Simulation summary

When CH2NH adsorbed on the Co/Si-terminated CoSi2(110) surface is calculated with rev-vdW-DF2 (remark: this method missed its lab check on binding energies), the Gibbs adsorption energy within the harmonic approximation at 200 °C and 10 Pa is -0.63 eV, the Gibbs adsorption energy within the harmonic approximation at 300 °C and 10 Pa is -0.37 eV and the Gibbs adsorption energy within the harmonic approximation at 400 °C and 10 Pa is -0.11 eV.
When the etch step (*O)2Si(OH)2 + COF2(g) → (*O)2SiF(OH) + COF(OH)(g) (COF2 replacing OH) on hydroxylated α-quartz SiO2(0001) surface with a geminal silanol density of 9.7 OH/nm² (1.44 nm² cell) is calculated with HSE06-D3(BJ)//r²SCAN+rVV10 (remark: not checked against measurements), the initial-state adsorption energy E_ads (negative values indicate binding) is -0.25 eV, the energy change of reaction, separated reactants to products after desorption is -0.47 eV, the reaction energy from the separated reactants to the adsorbed products, before desorption is -1.24 eV and the ΔE_des of the gaseous product is 0.77 eV.
We ran B3LYP-D4/C-PCM on the intermediate in the aqueous cleavage of the Si-O bond of Si(OH)3-OCH3 (a cluster model of deposited SiO2) by OH⁻ (3 further explicit waters, etchant at 1 mol/L, associative path; at this point: adduct) and found that its Si(central)–O(leaving) bond length is 1.800 Å.
We ran PBEsol on r²SCAN geometries on O substituting for Si at the (111) coherent twin boundary in carborundum (F-43m, No. 216) (a rotation twin, charge 0) (remark: not checked against measurements; the reference site may not be converged) and found that its ΔE_seg (site adjacent to the fault plane, nearest position, negative = segregation favored) is 0.005 eV.
We ran LAK on r²SCAN geometries on a Ga atom (bonded to 4 O; 3.67 Å from the defect) (the lower in coupling of 2 such) at an O vacancy holding one H (charge -1; as H on metal; the missing O was bonded to 2 Ga and 2 Zn; nearest metals Ga at 1.8 Å, Zn at 2.6 Å, Zn at 2.8 Å, Zn at 3.3 Å and Zn at 3.4 Å) in a-GaZnO (Ga:Zn = 1:2) (remark: such values missed their lab check; a learned potential made the glass; metals trap two of the electrons, and in HSE06 such forms are almost never as stable as charge +1; includes a lasting rearrangement of the glass) and found that its nuclear quadrupole coupling constant C_Q of ⁷¹Ga is -11.3 MHz.
When Ag_{i} migration in baddeleyite-type hafnium dioxide (path: the lowest for long-range travel, charge +1) is calculated with GGA-PBEsol (remark: not checked against measurements), the diffusion energy barrier is 2.50 eV.
When FeBr(CO)2 → Fe(CO)2 + Br (gas phase) is calculated with CCSD(T)//ωB97X-D3(BJ) (remark: not checked against measurements; a ground state's spin is unsure; spin-contaminated), the ΔE_diss(0 K) is 3.44 eV.
We ran HSE06 on r²SCAN geometries on an O atom (bonded to 2 In and 1 Ga; 2.86 Å from the defect) at an O vacancy holding one H (charge +1; as H on metal; the missing O was bonded to 1 In and 2 Ga; nearest metals Ga at 2.1 Å, In at 2.3 Å, Ga at 2.7 Å, Ga at 3.3 Å and In at 3.5 Å) in a-InGaO (In:Ga = 3:1) (remark: such values missed their lab check; a learned potential made the glass) and found that its nuclear quadrupole coupling constant C_Q of ¹⁷O is 5.13 MHz.
We ran harmonic transition-state theory on rev-vdW-DF2 on the reaction CH3CCH* → CH3CC* + H* on Al-terminated RuAl(100) (remark: this method missed its lab check on barriers) and found that its base-10 logarithm of the per-site reverse rate constant in s⁻¹ at 300 °C and unit coverages is 8.7 and its log10 of the reactive sticking probability at 300 °C is 0.0.
We ran PBE0-D3(BJ)//ωB97X-D3(BJ) on the gas-phase ion-pair formation e⁻ + SnHEt2 → SnEt2⁺ + H⁻ + e⁻ (remark: not checked against measurements) and found that its thermochemical threshold at 0 K is 8.64 eV.
We ran scalar-relativistic MP2 on an isolated pair of neutral As and Re atoms (lowest electronic state found, head-on collision, by centre-of-mass energy) (remark: not checked against measurements) and found that its closest-approach distance at 1000 eV is 0.670 Å.
When the reaction Ti(N(CH3)2)4(g) + 3 Al(C2H5)3(g) → Al3Ti(s) + 4 CH3NCH2(g) + 9 C2H4(g) + 13/2 H2(g) is calculated with ωB97M-V with measured sublimation enthalpies and rev-vdW-DF2's formation energy of the solid (remark: this method missed its lab check), the 298 K reaction enthalpy is 11.38 eV.
When an O atom (in CHO2; bonded to C, and to Zn of the surface) of reacted HCOOH (split into CHO2 (on Zn) and H (on O)) on fluorinated wurtzite ZnO(10-10), with 11.9 F per nm² (coverage 0.75 per nm²) is calculated with HSE06 ΔSCF on r²SCAN+rVV10 geometries (remark: its lab check passed, but had no case like this; the surface is metastable, as it has a lower form; other products may be lower), the O 1s core ionization energy (relative to the vacuum level of the surface with no adsorbate, calibrated using one experimental peak) is 538.83 eV and the XPS chemical shift of O 1s from the substrate component is 1.59 eV.
We ran vdW-DF2 on W(NtBu)2(NMe2)2 adsorbed on Ru(0001), with a quarter layer of O in hcp hollows (2×2) (coverage 0.57 per nm², intact) and found that its d_min(W_ads-O_surf) is 2.30 Å.
When Al(CH3CH(CH2)CH3)(iPr-amd) adsorbed on Al/Co-terminated CoAl(110) (iPr-amd: N,N'-diisopropylacetamidinate) is calculated with RPBE//rev-vdW-DF2 (remark: the same calculation in rev-vdW-DF2 missed its lab check), the formation energy referenced to solid Al and gas-phase CH4, NH3 and H2 is 10.61 eV.
When gaseous W(NtBu)2(NMe2)2 (name: bis(tert-butylimido)bis(dimethylamido)tungsten (BTBMW)) is calculated with r²SCAN-D4//ωB97X-D3(BJ) (remark: not checked against measurements), the IP_vert is 6.68 eV, the adiabatic IP is 6.72 eV, the adiabatic electron affinity (EA_a) is 0.01 eV and the vertical photodetachment energy of the anion is 0.97 eV.
When O on N's site next to a vacancy of N in wurtzite AlN (P63mc) (charge -1, spin 1/2, about Cs symmetry, nucleus: Al with 4 N at 1.86 to 1.90 Å, 5.2 Å from the atom with the most spin, mean of 2 alike) is calculated with HSE06 (remark: the isotropic part lacks core polarization), the ²⁷Al isotropic hyperfine coupling constant is 25.6 MHz and the b(²⁷Al) = (A_∥ − A_iso)/2 is 1.64 MHz.
We ran one-shot HSE06 on r²SCAN+rVV10 orbitals and geometries on a slab model of the orthorhombic Pca21 Hf0.5Zr0.5O2 (101) surface (free-standing, 4 cation layers) (polar axis c, Hf and Zr in alternate planes, with 3 H2O taken up on each face and 1 × (H⁺ taken off on the positive face and H⁺ added on the negative face) per 37 Å² cell) (remark: this method missed its lab check; sensitive to the arrangement of H; the k-mesh can miss a band edge) and found that its bulk-referenced ionization potential of the positively polarized surface is 7.55 eV and its ionisation energy from the bulk band edge (polarisation's negative face) is 6.42 eV.
When the combined attack of HF(aq) and H3O⁺(aq) that cleaves the Si–N bond in silicon nitride modeled as the cluster SiF3-N(SiH3)2 (3 further explicit waters, etchant at 1 mol/L, its parts already together, associative path) is calculated with ωB97M-V/SMD//B3LYP-D4 (remark: this method missed its lab check), the free energy of the product complex with respect to the isolated reactants at 25 °C is -37.8 kJ/mol.
We ran harmonic transition-state theory on optB88-vdW//rev-vdW-DF2 on the reaction SiHCl3* → SiCl3* + H* on Si/Ti-terminated C54-TiSi2(131) (axes a < b < c) (remark: the same calculation in rev-vdW-DF2 missed its lab check on barriers; further bonds break past the saddle) and found that its lg(k_fwd/s⁻¹) at 200 °C is 12.2, its lg(k_fwd/s⁻¹) at 300 °C is 12.4, its lg(k_fwd/s⁻¹) at 400 °C is 12.5, its base-10 logarithm of the per-site reverse rate constant in s⁻¹ at 300 °C and unit coverages is 1.4 and its log10 of the reactive sticking probability at 300 °C is 0.0.
We ran r²SCAN + Boltzmann transport with a constant relaxation time on CsCl-type LaZn (Pm-3m) (r2SCAN structure) (remark: this method missed its lab check on Hall coefficients for a constant mean free path; the lattice has imaginary phonons at 295 K in one or more functionals) and found that its weak-field ordinary Hall coefficient at 295 K is -2.31 ×10⁻¹⁰ m³/C.
We ran vdW-DF2 on Si(nPr)Cl3 adsorbed on bare Mo(110) (coverage 0.89 per nm², intact) (remark: the same calculation in r2SCAN+rVV10 missed its lab check; at best metastable, as a reacted form is lower in r2SCAN+rVV10) and found that its adsorption energy (negative if bound) is -0.57 eV.
We ran CCSD(T)//ωB97X-D3(BJ) on the gas-phase dissociative ionization e⁻ + GeMe3I → GeMe3⁺ + I + 2 e⁻ (remark: not checked against measurements) and found that its thermochemical threshold at 0 K is 9.49 eV.
When a metal with a share of the trapped electrons at an O vacancy (charge 0) in a-In2O3 is calculated with r²SCAN (remark: such values missed their lab check, which had only other elements; a learned potential made the glass; most sites may ionize in a larger cell; some sites aren't minima in HSE06; some sites include a lasting rearrangement of the glass), the mean abs(C_Q) of ¹¹⁵In over 21 sites where the atom is In is 205 MHz, the smallest absolute ¹¹⁵In quadrupole coupling constant C_Q among 21 sites where the atom is In is 77 MHz, the unsigned quadrupolar coupling C_Q of the ¹¹⁵In nucleus, greatest value among 21 sites where the species is In is 382 MHz, the variability (1 SD) in the magnitude of the ¹¹⁵In QCC (C_Q) across 21 In-occupied sites is 68 MHz, the ¹¹⁵In C_Q magnitude (mean of the 4 sites with 3 O neighbors) is 263 MHz and the ¹¹⁵In C_Q magnitude (mean of the 11 sites with 4 O neighbors) is 189 MHz.